r2SCAN meta-GGA gives a Ga atom (bonded to 6 O; 3.52 Å from the defect) at interstitial H (charge +1; as a hydroxyl; nearest metals Ga at 2.3 Å, Ga at 2.4 Å, Ga at 2.4 Å, Ga at 2.8 Å and Ga at 3.0 Å) in a-Ga2O3 (remark: not checked against measurements; a learned potential made the glass; without the cell's charged background, about 0.2 eV higher per unit of positive charge; with the core hole its sign may differ) an initial-state Ga 1s binding-energy shift (relative to its element's mean in the defect-free film) of -0.46 eV and an initial-state Ga 1s binding-energy shift (relative to the same atom without the defect) of 0.05 eV.

r2SCAN meta-GGA gives a Ga atom (bonded to 5 O; 3.56 Å from the defect) at an O vacancy holding two H (charge 0; as two H on metals; the missing O was bonded to 4 In; nearest metals In at 2.1 Å, In at 2.2 Å, In at 2.6 Å, In at 2.6 Å and In at 3.3 Å) in amorphous indium gallium zinc oxide with an atomic ratio of In:Ga:Zn = 4:2:3 (remark: not checked against measurements; a learned potential made the glass; with the core hole its sign may differ) an initial-state Ga 1s binding-energy shift (relative to its element's mean in the defect-free film) of -0.27 eV and an initial-state Ga 1s binding-energy shift (relative to the same atom without the defect) of -0.23 eV.

r2SCAN meta-GGA predicts that a Ga atom (bonded to 4 O; 3.78 Å from the defect) at interstitial H (charge +1; as a hydroxyl; nearest metals In at 2.6 Å, In at 2.7 Å, In at 2.7 Å, Zn at 2.9 Å and Ga at 3.0 Å) in amorphous In-Ga-Zn oxide (In:Ga:Zn = 3:1:2) (remark: not checked against measurements; a learned potential made the glass; the structure isn't a minimum in HSE06; without the cell's charged background, about 0.2 eV higher per unit of positive charge; with the core hole its sign may differ) has an initial-state Ga 1s binding-energy shift (relative to its element's mean in the defect-free film) of 0.25 eV and an initial-state Ga 1s binding-energy shift (relative to the same atom without the defect) of -0.03 eV.

r2SCAN meta-GGA predicts that a Ga atom (bonded to 5 O; 3.75 Å from the defect) at an O vacancy holding one H (charge -1; as H on metal; the missing O was bonded to 1 In, 1 Ga and 1 Zn; nearest metals Ga at 1.7 Å, In at 2.1 Å, Zn at 2.5 Å, Ga at 2.9 Å and Ga at 3.1 Å) in amorphous indium gallium zinc oxide with an atomic ratio of In:Ga:Zn = 1:2:1 (remark: not checked against measurements; a learned potential made the glass; it may ionize in a larger cell; metals trap two of the electrons, and in HSE06 such forms are almost never as stable as charge +1; without the cell's charged background, about 0.2 eV higher per unit of positive charge; with the core hole its sign may differ) has an initial-state Ga 1s binding-energy shift (relative to its element's mean in the defect-free film) of -0.20 eV and an initial-state Ga 1s binding-energy shift (relative to the same atom without the defect) of 0.09 eV.

r2SCAN meta-GGA predicts that a Ga atom (bonded to 4 O; 3.79 Å from the defect) at an O vacancy (charge +2; the missing O was bonded to 1 In, 2 Ga and 1 Zn; nearest metals In at 2.3 Å, Zn at 2.3 Å, Ga at 2.4 Å, Ga at 2.7 Å and Ga at 2.9 Å) in amorphous InGaZnO4 (remark: not checked against measurements; a learned potential made the glass; includes a lasting rearrangement of the glass; without the cell's charged background, about 0.2 eV higher per unit of positive charge; with the core hole its sign may differ) has an initial-state Ga 1s binding-energy shift (relative to its element's mean in the defect-free film) of 0.00 eV and an initial-state Ga 1s binding-energy shift (relative to the same atom without the defect) of -0.32 eV.

r2SCAN meta-GGA gives a Ga atom (neighbours O at 1.80, 1.83 and 1.90 Å; H at 1.72 Å; nearest metal Ga at 3.16 Å; 1.72 Å from the defect) at an O vacancy holding one H (charge +1; as H on metal; the missing O was bonded to 2 Ga and 1 Zn; nearest metals Ga at 1.9 Å, Zn at 1.9 Å, Ga at 2.4 Å, Ga at 3.7 Å and Zn at 3.9 Å) in amorphous indium gallium zinc oxide with an atomic ratio of In:Ga:Zn = 1:3:2 (remark: not checked against measurements; a learned potential made the glass; without the cell's charged background, about 0.2 eV higher per unit of positive charge; with the core hole its sign may differ) an initial-state Ga 1s binding-energy shift (relative to its element's mean in the defect-free film) of 0.35 eV and an initial-state Ga 1s binding-energy shift (relative to the same atom without the defect) of 0.65 eV.

r2SCAN meta-GGA gives a Ga atom (bonded to 4 O; 2.76 Å from the defect) at an O vacancy holding one H (charge -1; as H on metal; the missing O was bonded to 2 Ga and 1 Zn; nearest metals Ga at 1.8 Å, Zn at 2.0 Å, Ga at 2.4 Å, Zn at 2.5 Å and Zn at 3.1 Å) in amorphous indium gallium zinc oxide with an atomic ratio of In:Ga:Zn = 1:3:6 (remark: not checked against measurements; a learned potential made the glass; it may ionize in a larger cell; metals trap two of the electrons, and in HSE06 such forms are almost never as stable as charge +1; without the cell's charged background, about 0.2 eV higher per unit of positive charge; with the core hole its sign may differ) an initial-state Ga 1s binding-energy shift (relative to its element's mean in the defect-free film) of 0.32 eV and an initial-state Ga 1s binding-energy shift (relative to the same atom without the defect) of -0.19 eV.

r2SCAN meta-GGA predicts that a Ga atom (bonded to 4 O; 2.78 Å from the defect) at interstitial H (charge -1; as a hydroxyl; nearest metals Ga at 2.4 Å, Ga at 2.5 Å, Ga at 2.5 Å, Ga at 2.8 Å and In at 2.9 Å) in amorphous In-Ga-O with In:Ga = 1:1 (remark: not checked against measurements; a learned potential made the glass; it may ionize in a larger cell; metals trap two of the electrons, and in HSE06 such forms are almost never as stable as charge +1; includes a lasting rearrangement of the glass; without the cell's charged background, about 0.2 eV higher per unit of positive charge; with the core hole its sign may differ) has an initial-state Ga 1s binding-energy shift (relative to its element's mean in the defect-free film) of -0.12 eV and an initial-state Ga 1s binding-energy shift (relative to the same atom without the defect) of 0.06 eV.

r2SCAN meta-GGA predicts that a Ga atom (with a share of the trapped electrons; neighbours O at 1.85, 1.85, 1.89 and 1.91 Å; nearest metal In at 2.95 Å; 2.2 Å from the defect) at an O vacancy (charge 0; the missing O was bonded to 3 In and 1 Ga; nearest metals In at 2.1 Å, In at 2.1 Å, Ga at 2.2 Å, In at 2.4 Å and In at 2.6 Å) in amorphous indium gallium zinc oxide with an atomic ratio of In:Ga:Zn = 3:1:1 (remark: not checked against measurements; a learned potential made the glass; it may ionize in a larger cell; with the core hole its sign may differ) has an initial-state Ga 1s binding-energy shift (relative to its element's mean in the defect-free film) of 0.69 eV and an initial-state Ga 1s binding-energy shift (relative to the same atom without the defect) of 0.60 eV.

r2SCAN meta-GGA predicts that a Ga atom (neighbours O at 1.84, 1.85 and 1.91 Å; H at 1.62 Å; nearest metal Zn at 2.69 Å; 1.62 Å from the defect) at an O vacancy holding one H (charge +1; as H on metal; the missing O was bonded to 2 Ga and 1 Zn; nearest metals Ga at 1.8 Å, Zn at 1.9 Å, Ga at 2.6 Å, Ga at 2.7 Å and Ga at 3.7 Å) in amorphous indium gallium zinc oxide with an atomic ratio of In:Ga:Zn = 2:1:1 (remark: not checked against measurements; a learned potential made the glass; without the cell's charged background, about 0.2 eV higher per unit of positive charge; with the core hole its sign may differ) has an initial-state Ga 1s binding-energy shift (relative to its element's mean in the defect-free film) of 0.38 eV and an initial-state Ga 1s binding-energy shift (relative to the same atom without the defect) of 0.28 eV.

r2SCAN meta-GGA gives a Ga atom (bonded to 5 O; to 4 O without the defect; 2.86 Å from the defect) at interstitial H (charge -1; as a hydroxyl; nearest metals In at 2.6 Å, In at 2.6 Å, In at 2.7 Å, Ga at 2.8 Å and Ga at 2.9 Å) in amorphous In-Ga-O with In:Ga = 3:1 (remark: not checked against measurements; a learned potential made the glass; it may ionize in a larger cell; metals trap two of the electrons, and in HSE06 such forms are almost never as stable as charge +1; without the cell's charged background, about 0.2 eV higher per unit of positive charge; with the core hole its sign may differ) an initial-state Ga 1s binding-energy shift (relative to its element's mean in the defect-free film) of 0.13 eV and an initial-state Ga 1s binding-energy shift (relative to the same atom without the defect) of 0.03 eV.

r2SCAN meta-GGA predicts that a Ga atom (bonded to 4 O; 3.44 Å from the defect) at interstitial H (charge -1; as H on metal; nearest metals Zn at 1.6 Å, Zn at 1.7 Å, Zn at 2.9 Å, Ga at 3.0 Å and Zn at 3.2 Å) in amorphous Ga-Zn-O with Ga:Zn = 1:2 (remark: not checked against measurements; a learned potential made the glass; usually not the lowest form at this charge; without the cell's charged background, about 0.2 eV higher per unit of positive charge; with the core hole its sign may differ) has an initial-state Ga 1s binding-energy shift (relative to its element's mean in the defect-free film) of 0.34 eV and an initial-state Ga 1s binding-energy shift (relative to the same atom without the defect) of -0.08 eV.